First-principles data

We ran PBEsol on HSE06 geometries on an O vacancy (charge 0; 3.5 Å into the amorphous GeO2 from the interface; nearest its centre are Ge at 1.4 Å, Ge at 1.4 Å and O at 2.6 Å) in a stack of GeO2 on Ge(001) (remark: atoms' shifts narrowly missed their lab check; one small model of the interface) and found that its defect-induced Ge 2p BE shift without final-state effects (mean of 2 atoms 1.4 Å from the defect center) is 0.10 eV, its defect-induced O 1s BE shift without final-state effects (one atom 2.6 Å from the defect center, lower signed value of the 2 site types there) is -0.08 eV, its defect-induced O 1s core-level binding energy shift (initial-state approximation, mean of 2 atoms at 2.6 Å from the defect centre, higher-valued of 2 groups there) is -0.01 eV, its defect-induced initial-state O 1s core-level shift for one atom 2.7 Å from the defect center is -0.01 eV, its defect-induced initial-state O 1s core-level shift for one atom 2.8 Å from the defect center is -0.12 eV and its defect-induced initial-state O 1s core-level shift for one atom 2.9 Å from the defect center is -0.01 eV.